Calculations on Ni lattice sites left vacant at random in Ni2Si (Pnma) (6.2 defects per 100 lattice sites, i.e. 9% of the Ni sublattice, static lattice, directionally averaged) with PBEsol + Kubo-Greenwood (remark: not checked against measurements) yield a residual resistivity of 57.0 μΩ cm and a residual resistivity per defect concentration of 9.1 μΩ cm per % of sites.

Calculations on the reaction C (second layer) + Si (top layer) → C (top layer) + Si (second layer) (direct exchange between the top two layers; the two bonded atoms swap places directly, with no adatom or vacancy to help) on Cl-covered Si(001)-2×1, strained by +1.5% in its plane (2.44 nm² cell) with transition-state theory on rev-vdW-DF2//r2SCAN+rVV10 (remark: not checked against measurements) yield a log10 of the rate constant of crossing the barrier in s⁻¹ (400 °C) of -7.1, a log10 of the rate constant of crossing the barrier in s⁻¹ (600 °C) of -2.4, a log10 of the rate constant of crossing the barrier in s⁻¹ (800 °C) of 0.5 and a log10 of the rate constant of crossing the barrier in s⁻¹ (1000 °C) of 2.5.

Calculations on a free-standing [0001] nanowire (d = 1.24 nm) of Os (P63/mmc) (37 atoms/cell, 300 K, I ∥ wire axis) with DFT (r2SCAN) (remark: not checked against measurements; magnetic here, unlike the bulk, perhaps spuriously; functionals differ widely on its moments; the k-mesh may miscount a channel) yield a ballistic conductance of 10.4 G₀, a ballistic conductance per cross-sectional area of 0.671 ×10¹⁵ S/m², a ratio to the bulk's ballistic conductance per area of 0.467, a ratio to the bulk's conductivity (at the same constant relaxation time) of 0.140 and a share of the ballistic conductance in the majority spin channel of 44 %.

Calculations on a neutral Cl atom interacting with a neutral Ba atom in vacuum (lowest-energy state found, with respect to the isolated atoms) with scalar-relativistic r2SCAN (remark: not checked against measurements) yield an interaction energy (1.2 Å apart) of 82.22 eV, an interaction energy (1.3 Å apart) of 55.97 eV, an interaction energy (1.4 Å apart) of 37.83 eV, an interaction energy (1.5 Å apart) of 25.18 eV, an interaction energy (1.6 Å apart) of 16.14 eV and an interaction energy (1.8 Å apart) of 5.127 eV.

With harmonic transition-state theory on optB88-vdW//rev-vdW-DF2, we obtain for the reaction NH2* → NH* + H* on Co/Si-terminated CoSi(100) (remark: the same calculation in rev-vdW-DF2 missed its lab check on barriers) a log10 of the forward rate constant in s⁻¹ (200 °C) of -1.2, a log10 of the forward rate constant in s⁻¹ (300 °C) of 1.4, a log10 of the forward rate constant in s⁻¹ (400 °C) of 3.2 and a log10 of the backward rate constant in s⁻¹ (300 °C, per site at unit coverages) of 5.3.

Calculations on SiH-covered Ni/Si-terminated NiSi(010) (b < a < c setting) (supercell area of 1.16 nm²) with rev-vdW-DF2 (remark: not checked against measurements) yield a mean formation energy per adsorbate (0.9 per nm², against SiH4(g) and H2(g)) of -0.85 eV, a mean formation energy per adsorbate (6.9 per nm², against SiH4(g) and H2(g)) of -0.99 eV and a mean formation energy per adsorbate (13.9 per nm², against SiH4(g) and H2(g)) of -0.47 eV.

With r2SCAN+rVV10, we obtain for an F atom (in a molecule with no bond to the surface; bonded to H; accepting an H bond from O, donating an H bond to O) of intact adsorbed HF on amorphous SiO2 with 4.1 OH groups/nm² (coverage 0.69 × 10¹⁴ cm⁻²) (remark: one small patch, and a learned potential made the glass; the surface is metastable, as it has a lower form) a bond length F-H of 0.96 Å, a hydrogen-bond length from H to its acceptor (accepted from O) of 1.70 Å, a hydrogen-bond length from H to its acceptor (donated to O) of 1.59 Å and a height above the adsorbate-free surface's top heavy atom of -0.6 Å.

With LAK + defect scattering theory, we obtain for substitutional B (B_Ti) in the off-centre configuration in TiSi2 (Fddd) (cell axes in order of increasing length a, b, c) (remark: not checked against measurements; another form has nearly the same energy) a residual resistivity in the dilute limit (averaged over directions) of 24.9 μΩ cm per at.%.

With PW6B95-D3(BJ)//ωB97X-D3(BJ), we obtain for the formation of CoO(CO)3 and N2 from Co(CO)3 and N2O by gas-phase O-atom transfer (remark: the same calculation in ωB97M-V missed its lab check on activation energies; spin-contaminated) a transition-state enthalpy at 298 K (relative to the separated reactants, doublet path, step 1 of 2) of 81.5 kJ/mol.

Calculations on Ru vacancy in Ru (P63/mmc) (in a larger cell of 250 sites) with RPBE (remark: the same calculation in r2SCAN missed its lab check on diffusion in compounds, but not in pure metals) yield a formation energy of 2.59 eV.

Calculations on 12.5 cat.% La + 6.25 cat.% Ge co-doped tetragonal ZrO2 (P42/nmc) with compensating O vacancies on 3.12% of O sites (relaxed lattice parameters and positions (zero stress), one Zr26La4Ge2O62 SQS, no configurational averaging) with HSE06 on r2SCAN+rVV10 geometries (remark: not checked against measurements; the polar phase is strongly distorted; a more distorted form of the stress-free polar phase is lower; the tetragonal cell is distorted, and is tetragonal only on average) yield a highest filled level relative to the polar Pca21 phase's (aligned at the anions) of -0.06 eV and a lowest empty level relative to the polar Pca21 phase's (aligned at the anions) of 0.33 eV.

Calculations on Sn on Hf's site next to a vacancy of O in monoclinic HfO2 (P21/c) (in its lowest form at each charge) with hybrid DFT (HSE06) (remark: its two charges lie on unlike sites or axes; it may have changed its form; not checked against measurements) yield a transition level above the valence band top at -2% biaxial strain in the (001) plane (+2/0) of 3.041 eV.

With r2SCAN molecular dynamics, we obtain for one impact of a neutral 4 eV Xe atom on Pt(111) without adsorbates (45° off-normal incidence, aimed along a line 1.53 Å from one top-layer Pt atom and 1.54 Å from another, substrate temperature 0 K) (remark: one trajectory, not a mean) a kinetic energy of the atoms that stay (at the run's end, after 502 fs) of 0.46 eV, a gain in potential energy (at the run's end, after 502 fs) of 0.59 eV and an energy carried off by the damping that stands for the surrounding solid (at the run's end, after 502 fs) of 0.51 eV.

With a collision-limit estimate on CCSD(T)//PBE0-D3(BJ), we obtain for the gas-phase reaction AlEt3(PMe3) → AlEt3 + PMe3 (remark: not checked against measurements) a log10 of an upper bound on the high-pressure rate constant in s⁻¹ (200 °C) of 8.5, a log10 of an upper bound on the high-pressure rate constant in s⁻¹ (300 °C) of 10.3 and a log10 of an upper bound on the high-pressure rate constant in s⁻¹ (400 °C) of 11.5.

Calculations on the band of the Ge-H stretch of GeH bonded to three Ge (5 modes per cell) at the reacting site before the step Ge-H* + Hf(NEtMe)4 → Ge-Hf(NEtMe)3* + HNEtMe on Ge(100)-(2×1), with one H on each dimer atom (1.3 nm² cell) with DFT-PBEsol (remark: not checked against measurements; rough, from few k-points) yield an infrared intensity (per cell, summed over both in-plane directions) of 180 km/mol.

Calculations on gaseous Mo(C4H6)⁻ (sextet, anion of: (butadiene)molybdenum) with r2SCAN-D4//ωB97X-D3(BJ) (remark: the doublet is spin-contaminated, so the true gap may differ much; a ground state's spin is unsure) yield an electronic energy of the doublet relative to the sextet of 0.20 eV.

Calculations on an interstitial As atom in GaSb with r2SCAN+rVV10 with HSE06 band edges + a polaron self-interaction correction (remark: an unsure finite-size correction; a lower state may be missing; spin-orbit coupling matters here, and is left out; may be too deep; a charge may not be stable) yield a transition level above valence band (+1/0) of 0.51 eV, a transition level below conduction band (+1/0) of 0.37 eV, a transition level above valence band (0/-1) of 0.52 eV and a transition level below conduction band (0/-1) of 0.36 eV.

Calculations on the gas-phase dissociative electron attachment e⁻ + SiF3(NEtMe) → SiF3 + NEtMe⁻ with CCSD(T)//ωB97X-D3(BJ) (remark: not checked against measurements) yield a thermochemical threshold energy at 0 K of 3.96 eV.

With HSE06 on r2SCAN geometries, we obtain for an In atom (neighbours O at 2.04, 2.17, 2.28, 2.45 and 2.47 Å; nearest metal Zn at 2.80 Å; 2.12 Å from the defect) with the most spin in its sphere at an O vacancy holding one H (charge 0; as H on metal; the missing O was bonded to 1 In and 2 Zn; nearest metals Zn at 1.3 Å, Zn at 2.1 Å, In at 2.1 Å, Ga at 3.1 Å and Zn at 3.7 Å) in amorphous InGaZnO4 with a low mass density of 5.53 g cm⁻³ (remark: not checked against measurements; a learned potential made the glass; it may ionize in a larger cell; this method's Ga and In couplings were 30 to 70% too small in two measured radicals; the isotropic part lacks core polarization; this form is never the stable one in HSE06) an isotropic ¹¹⁵In hyperfine coupling of 4472 MHz, a principal ¹¹⁵In hyperfine value (smallest in size) of 4400 MHz, a principal ¹¹⁵In hyperfine value (middle in size) of 4408 MHz and a principal ¹¹⁵In hyperfine value (largest in size) of 4609 MHz.

With r2SCAN + SOC, we obtain for Lu5Ge3 (P63/mcm) (r2SCAN-optimized geometry) a mean Fermi velocity of 3.06 ×10⁵ m/s.

Calculations on the reaction Ir(EtCp)(cod)(g) + 67/4 O2(g) → Ir(s) + 15 CO2(g) + 7 H2(g) + 7/2 H2O(g) (cod: 1,5-cyclooctadiene) with RPBE//rev-vdW-DF2 (remark: this method missed its lab check, putting depositions too far uphill) yield an electronic reaction energy of -66.48 eV, a reaction free energy with each gas at 1 bar (200 °C) of -71.87 eV, a reaction free energy with each gas at 1 bar (300 °C) of -72.81 eV and a reaction free energy with each gas at 1 bar (400 °C) of -73.78 eV.

Calculations on Al(CH3CH(CH2)CH3)I2 adsorbed at the (110) face of Al3Ti with Al termination with detailed balance with unit sticking on r2SCAN+rVV10//rev-vdW-DF2 (remark: the same calculation in rev-vdW-DF2 missed its lab check on binding energies; an adsorbate has partly split; some starts fell apart, so it may be short-lived) yield a log10 of the desorption rate constant in s⁻¹ (200 °C) of -4.7, a log10 of the desorption rate constant in s⁻¹ (300 °C) of -0.8 and a log10 of the desorption rate constant in s⁻¹ (400 °C) of 2.0.

With DFT (r2SCAN), we obtain for ThSi2-type BaGe2 (r2SCAN-optimized geometry) a product ρλ of resistivity and mean free path (constant mean free path, along a) of 28.2 ×10⁻¹⁶ Ω m², a product ρλ of resistivity and mean free path (constant mean free path, along c) of 44.3 ×10⁻¹⁶ Ω m² and a product ρλ of resistivity and mean free path (constant mean free path, from the conductivity's mean over directions) of 32.1 ×10⁻¹⁶ Ω m².

Calculations on Hf0.5Zr0.5O2 in the polar orthorhombic Pca2_1 structure with Y replacing 12.5% and Ge replacing 6.25% of the cations, charge-balanced by vacancies on 3.12% of the O sites (mechanically free, single Hf13Zr13Y4Ge2O62 SQS, monodomain, long axis as 1, polarization as 3, sign of P taken from the fluorite reference) with DFT (LDA) (remark: not checked against measurements) yield an elastic constant C44 of 54 GPa, an elastic constant C55 of 65 GPa and an elastic constant C66 of 97 GPa.